First-principles data

| Formula | Case | Theory | Remark | Result |
|---|---|---|---|---|
| Zr-substituted rutile TiO2 (1 Zr_Ti per 8-f.u. cell) | C2/m phase, no external stress | HSE06 on r2SCAN+rVV10 geometries | not checked against measurements | calculated energy band gap 3.53 eV |
| Ca-substituted CaTiO3 perovskite (1 Ca replacing Ti, 1 O vacancy, 8-f.u. cell) | most stable arrangement identified, P1 cell fully relaxed at 0 GPa | DFT (PBEsol) | not checked against measurements | calculated energy band gap 2.32 eV |
| rutile-phase TiO2 containing 2 Al in place of Ti and 1 vacant O site per 8 formula units | lowest arrangement found, (110) film strained 50% of the way to the lattice of SnO2, space group P1 | HSE06 on r2SCAN+rVV10 geometries | not checked against measurements | calculated energy band gap 3.81 eV |
| layered hexagonal phase of GaN with an yttrium cation fraction of 33.3%, constrained to stay flat | epitaxially strained to the (0001) plane of the wurtzite phase at -2% biaxial strain, single Ga32Y16N48 SQS | DFT (PBEsol) | the same calculation in HSE06 missed its lab check | calculated energy band gap (counting any defect levels) 1.41 eV |